Computed values

[PBEsol with spin–orbit coupling] Nb₄GaSnC₂ (space group P-6m2): plasma energy (a) = 5.5 eV, plasma energy (c) = 2.5 eV
[r2SCAN] Cu₂Sb (space group P4/nmm): plasma energy = 6.5 eV, root mean square Fermi speed = 0.99 ×10⁶ m/s, states of both spins at Fermi level = 0.27 per eV per atom, electron phonon coupling lambda = 0.32, transport electron phonon coupling = 0.34, phonon energy below which half of the transport coupling lies = 12 meV